{"formula": "MgZrN2", "sg": "R-3m", "case": "-3% biaxial strain parallel to (0001)", "xc": "HSE06", "calculated minimum vertical band gap [eV]": 2.806}
{"formula": "AgCaAsO4", "sg": "I-4", "xc": "PBEsol", "lowest zone-center optical phonon frequency (negative if imaginary) [cm⁻¹]": 37.57}
{"formula": "HfSnS2", "sg": "R-3m", "xc": "HSE06", "calculated electronic band gap [eV]": 0.0}
{"formula": "Heusler MnCo2Ge", "case": "at 10 gigapascals", "xc": "HSE06", "lowest zone-center optical phonon frequency (negative if imaginary) [cm⁻¹]": 236.4}